We ran LAK ΔSCF on r²SCAN geometries on an In atom (with a share of the trapped electrons; neighbours O at 2.09, 2.18, 2.23 and 2.49 Å; nearest metal Zn at 3.06 Å; 1.69 Å from the defect) at an O vacancy (charge 0; the missing O was bonded to 3 In and 1 Zn; nearest metals In at 1.7 Å, In at 2.1 Å, Zn at 2.3 Å, In at 2.4 Å and Zn at 3.3 Å) in amorphous indium gallium zinc oxide with an atomic ratio of In:Ga:Zn = 4:1:1 (remark: not checked against measurements; a learned potential made the glass; it may ionize in a larger cell) and found that its In 3d BE shift vs. mean In BE of the defect-free film is -0.54 eV.

When the gas-phase reaction GeH<sub>4</sub> + HCOOH → GeH<sub>3</sub>OCHO + H<sub>2</sub> is calculated with ωB97M-V//ωB97X-D3(BJ), the enthalpy change of the reaction at 298 K is -24.3 kJ mol⁻¹, the reaction Gibbs energy Δ<sub>r</sub>G at 100 °C and 1 bar is -15.8 kJ mol⁻¹, the reaction Gibbs energy Δ<sub>r</sub>G at 200 °C and 1 bar is -14.1 kJ mol⁻¹, the reaction Gibbs energy Δ<sub>r</sub>G at 300 °C and 1 bar is -12.7 kJ mol⁻¹ and the reaction Gibbs energy Δ<sub>r</sub>G at 400 °C and 1 bar is -11.7 kJ mol⁻¹.

We ran ωB97M-V//r²SCAN+rVV10 on AlCl3 adsorbed on aminated monoclinic HfO2 (001) with surface densities of 3.8 bridging NH2 and 3.8 bridging OH per nm² (not dissociated, surface concentration 0.95E14 cm-2) (remark: not checked against measurements; the surface is metastable, as it has a lower form) and found that its adsorption energy relative to ½ Al<sub>2</sub>Cl<sub>6</sub> is -1.98 eV.

We ran B2GP-PLYP-D3(BJ)//ωB97X-D3(BJ) on the gas-phase dissociative electron attachment e⁻ + BH2(OtBu) → BH2 + OtBu⁻ (remark: not checked against measurements) and found that its thermochemical threshold at 0 K is 4.17 eV.

When CH3CH2CH adsorbed on N-terminated ε-TaN(10-11) is calculated with rev-vdW-DF2, the net Bader charge of the adsorbate is -0.80 e, the adsorption-induced work function change at a coverage of one adsorbate per 1.12 nm² is -0.39 eV and the upper end of the adsorbate's harmonic vibrational spectrum is 3023 cm⁻¹.

We ran HSE06 on an N dangling bond (backed by three Ga) with O in place of the N near the interface of SiO2 on the polar faces of GaN (1.0 Å into the GaN from interface 2, the N face, (000-1), of GaN against SiO2) (remark: one site in one model; not checked against measurements) and found that its passivation reaction energy (negative if exothermic) exchanging atoms with O2 molecules and N2 molecules (Fermi level at mid-gap of GaN) is -4.32 eV.

We ran r²SCAN+rVV10 on the reaction N-SiH3* + NH3 → N-SiH2(NH2)* + H2 (co-reactant's ligand exchange; following N-H* + SiH3(NiPr2) → N-SiH3* + HNiPr2; the grafted Si is bonded to one NH of the surface) on NH<sub>2</sub>/NH-terminated β-Si<sub>3</sub>N<sub>4</sub>(0001) (6.0 NH<sub>2</sub> nm⁻², 6.0 NH nm⁻²) (1.50 nm² cell) and found that its d_Si-N (new bond, final state) is 1.73 Å and its d_H-N (new bond, final state) is 1.01 Å.

When a C atom (in C5H15N2Si; bonded to 3 H and Si) of reacted SiMe2(NMe2)2 (split into C5H15N2Si (on Mo) and CH3 (on Mo)) on clean Mo(110) (coverage 0.89 per nm²) is calculated with RPBE ΔSCF on r²SCAN+rVV10 geometries (remark: its lab check passed, but had no case like this; other products may be lower), the binding energy of the C 1s photoemission line (zero at the Fermi level, calibrated using one measured line) is 284.00 eV.

When Co(CO)<sub>3</sub>(NO)(a) → Co(CO)<sub>3</sub>(a) + NO(a), CoAl(110), Al/Co termination is calculated with rev-vdW-DF2 (remark: this method puts whole depositions too far uphill), the energy of reaction with all species adsorbed separately is -0.86 eV.

We ran r2SCAN on cleavage along a (111) plane decorated with H interstitials in Cu in Fm-3m (18.09 H per nm² or 1 per primitive cell of the plane, neutral cell, cut between atomic planes 2.06 Å apart, with H in the crystal before cleaving) and found that its H Bader charge is -0.31 e, its closest H-Cu contact is 1.886 Å and its elongation along the sheet normal is 0.32 Å.

We ran r²SCAN+rVV10 on C in P6<sub>3</sub>/mmc (graphitic structure, in tension along [0001], other stresses relaxed) and found that its dilatation at 1% applied strain in tension is 1.0 %, its dilatation at 2.5% applied strain in tension is 2.5 %, its dilatation at 5% applied strain in tension is 5.0 %, its dilatation at 7.5% applied strain in tension is 7.5 %, its dilatation at 10% applied strain in tension is 10.1 % and its dilatation at 12.5% applied strain in tension is 12.6 %.

We ran optB88-vdW//rev-vdW-DF2 on the reaction SiBr3I* → SiBr3* + I* on Si-terminated ZrSi2(021) (axes c < a < b) (remark: not checked against measurements) and found that its energy of reaction with all species adsorbed separately is -1.73 eV.

When the 180° domain wall on (31-40) in wurtzite GaN (an IDB* with a kink every 3½ cells, whose step moves those kinks, at +5% biaxial strain across the polar axis) is calculated with PBEsol (remark: not checked against measurements), the domain wall formation energy (DWE) is 257.5 mJ/m², the Peierls barrier of the domain wall per unit area is 103.3 mJ/m² and the ΔP across the domain wall is 234.3 μC/cm2.

When electron-impact ion-pair formation from gas-phase CHF<sub>2</sub>CF<sub>2</sub>CH<sub>2</sub>F producing CHF<sub>2</sub>CF<sub>2</sub>⁻ and CH<sub>2</sub>F⁺ (parent molecule: 1,1,2,2,3-pentafluoropropane) is calculated with ωB97M-V//ωB97X-D3(BJ) (remark: not checked against measurements), the thermochemical threshold at 0 K is 11.34 eV.

We ran r²SCAN+rVV10 on isolated Ag atom on suspended pristine single-layer h-BN (where it lands, in a periodic sheet of 72 atoms) and found that its E<sub>HOMO</sub> − E<sub>vac</sub> (atom side) is -4.52 eV and its LUMO energy relative to the vacuum level on the atom's side is -3.22 eV.

When the Σ13 (31-40)[0001] symmetric tilt grain boundary in hcp Hf is calculated with RPBE (remark: the same calculation in r2SCAN missed its lab check; may depend on the cell's size; the boundary is a wide layer), the grain boundary formation energy is 0.742 J/m².